Calculated properties

compound & space group & lab value & theory & bulk modulus [GPa] \\
\hline
Ta$_2$Si$_3$As & #129 & - & r2SCAN & 174 \\
LaBiO$_3$ & #161 & - & r2SCAN & 45 \\
Gd$_{12}$Al$_{12}$O$_{35}$ & #6 & - & r2SCAN & 196 \\
Na$_4$Mg$_4$CoBi$_3$ & #12 & - & r2SCAN & 24 \\
NaW$_3$S$_7$ & #1 & - & r2SCAN+rVV10 & 30 \\
Ba$_3$ScPt$_2$Zn$_2$O$_3$ & #129 & - & r2SCAN & 55 \\
La5NiBi3 & P-62m & - & r2SCAN & 53 \\
NaCrF6 & P-1 & - & r2SCAN+U+rVV10 & 19 \\
LaPdPt2 & R-3m & - & PBEsol & 165 \\
ordered Sr$_{0.5}$Ca$_{0.5}$O$_2$ & #12 & - & r2SCAN & 76 \\
LuV31C31H & I4mm & - & r2SCAN & 298 \\
Hg$_5$(SO$_4$)S$_4$ & #1 & - & r2SCAN+rVV10 & 35 \\
La$_3$AgSiSe$_7$ & #173 & - & r2SCAN+rVV10 & 59 \\
Au$_2$In$_3$ & #194 & - & r2SCAN & 77 \\
AcRhSi$_3$ & #12 & - & r2SCAN & 113 \\
Rb$_3$CaIO$_6$ & #167 & - & r2SCAN & 45 \\
gillespite I (BaFeSi$_4$O$_{10}$) & - & bulk modulus = 62 GPa (gillespite I (tetragonal), single crystal, isothermal, static compression) & r2SCAN+U & 89 \\
LaCu$_2$AlS$_4$ & #152 & - & r2SCAN+rVV10 & 82 \\
HfTi5Cr6C9 & Cm & - & r2SCAN & 188 \\
Y$_3$Th$_5$Co$_5$Si$_9$ & #38 & - & r2SCAN & 93 \\
Nb4MoGe5Sb5 & P4/n & - & r2SCAN & 134 \\
ScHf$_2$TaC$_4$ & #166 & - & r2SCAN & 238 \\
NbNi$_8$ & #139 & - & PBEsol & 232 \\
Cs$_7$AuSn$_8$I$_8$O$_{48}$ & #5 & - & r2SCAN & 52 \\